dissociative attachment of an electron to an isolated GeCl₂(py) molecule to give GeCl(py) and an atomic chlorine anion, py: pyridine by B2GP-PLYP-D3(BJ)//ωB97X-D3(BJ) (remark: not checked against measurements) → minimum energy thermochemically required for the reaction at 0 K 0.54 eV
Cu(CO)⁺ → Cu⁺ + CO (gas phase) by ωB97M-V//ωB97X-D3(BJ) (remark: not checked against measurements) → dissociation energy D_0 1.59 eV
zinc-blende GaSb [#216], point defect Nᵢ, with the pure elements as reservoirs by r2SCAN+rVV10 with HSE06 band edges (remark: an unsure finite-size correction; a lower state may be missing; not checked against measurements) → E_form (E_F at midgap) 2.53 eV, ground-state defect charge for E_F − E_V = E_g/2 -1 e
interstitial H atom in the vicinity of the a-HfO₂/a-SiO₂ interface, 4.0 Å into the amorphous HfO2 from interface 2, bonded to 1 O at charge +1, bonded to 3 Hf at charge -1 by HISS (remark: one site in one model; a metastable level in HSE06; the H stays a proton, with its electrons on the stack's own atoms; not converged with the cell's size; its depth differs with its charge; the same calculation in HSE06 missed its lab check) → thermodynamic charge-state transition energy (0/-1) measured from the valence band top of amorphous HfO₂ 3.60 eV